Computed values

Compound, Symmetry, Method, Cell volume per atom [Å^3/atom]
cubic Pr2V2O7, #227, SCAN, 12.0